Fr2MoOCl5 [#107], (1 0 0) slab, slab thickness = 10.9 Å
functional: GGA-PBEsol
net magnetic moment: 0.11 μB/atom

Zr3US4Se4 [#6]
functional: HSE12s
net magnetic moment: 0.17 μB/atom

V2AgO6 [P-1]
functional: TASK
net magnetic moment: 0.11 μB/atom

Cs4IrS3O [P1]
functional: HSE
remark: not the ground state
net magnetic moment: 0.33 μB/atom

MoRu2Co [#187]
functional: GGA-PBEsol
net magnetic moment: 0.34 μB/atom

MnFePd4Al8 [#10]
functional: AM05
net magnetic moment: 0.18 μB/atom

CsCl-type NpAs [#221]
functional: AM05
net magnetic moment: 1.93 μB/atom

Ti4VIr3 [#139], (1 0 0) slab, slab thickness = 4.3 Å
functional: GGA-PBEsol
net magnetic moment: 0.29 μB/atom

Ce2O2S [#164], (11-20) slab, slab thickness = 3.9 Å
functional: GGA-PBEsol
net magnetic moment: 0.40 μB/atom

Fe3Co2Ni7 [C2]
functional: HSEsol
net magnetic moment: 1.55 μB/atom

Sc3Hf3MnTeSe [#174]
functional: rVV10
net magnetic moment: 0.10 μB/atom

Fr3FeF6 [#225]
functional: r²SCAN+rVV10
net magnetic moment: 0.50 μB/atom

FeRhS4 [P21/c], (010) surface, 11.0 Å film
functional: HSE
remark: doubtful
net magnetic moment: 0.00 μB/atom

Gd2CCl [#166], (11-20) slab, slab thickness = 5.5 Å
functional: HSE
net magnetic moment: 3.75 μB/atom

V3CrSe8 [R-3m]
functional: rVV10
net magnetic moment: 0.12 μB/atom

Nb2VSe4 [#12]
functional: HSE
remark: not the ground state
net magnetic moment: 0.35 μB/atom